Calculated properties

A Ru atom (bonded to 4 O) of intact adsorbed RuO4 on clean InP(110) (adsorbate coverage of 0.68 per nm²) was studied in r²SCAN on r²SCAN+rVV10 geometries (remark: partly dissociated, with a bond stretched by over 18%; at best metastable, as a reacted form is lower; less sure, as electrons probably drifted into a level that the hole pulls down), where its Bader charge of Ru (with the core hole, counting its charge) equals 1.18 e and its adsorbate's gain of Bader electrons with the core hole (which overstates the charge transfer) equals 0.77.

Within r²SCAN on r²SCAN+rVV10 geometries, a surface Ru atom (bonded to 9 Ru, and to O of the adsorbate; 0.1 Å above the adsorbate-free surface's top heavy atom; one of 3 alike) beside intact adsorbed Hf(OtBu)4 on adsorbate-free Ru(0001) (adsorbate coverage of 0.63 per nm²) is found to have a Bader charge of Ru (ground state) of 0.15 e, a Bader charge of Ru (with the core hole, counting its charge) of -0.14 e and a range of the initial-state Ru 3d5/2 shifts over the like atoms (highest less lowest) of 0.06 eV.

ruthenium interstitial in amorphous MgAl2O4 (for q = +2, averaged over cells with only the lowest-energy site of each counted) was studied in r²SCAN (remark: a learned potential made the glass), where its Bader charge of Ru equals 0.98 e and its net spin moment equals 1 μB.

Within r²SCAN, vacancy-mediated migration of ruthenium in HfC [Fm-3m] (occupying the C lattice site, associated with a missing C atom) is found to have a Bader charge of Ru (at the transition state) of -1.03 e, a magnetic moment of Ru (at the transition state) of 0 μB, a relaxation volume (at the transition state) of 20.9 Å³, a shortest Ru-C distance (at the transition state) of 2.00 Å and a shortest Ru-Hf distance (at the transition state) of 2.44 Å.